First-principles data

We ran PET-OMAD-S (machine-learned potential) on YSc2AlN4 (space group Pmmm) (remark: doubtful: the cell and its end members may not have kept one structure) and found that its alloy formation enthalpy from the Pmmm parent compounds YSc3N4 and YAl3N4 is 14.29 meV atom⁻¹.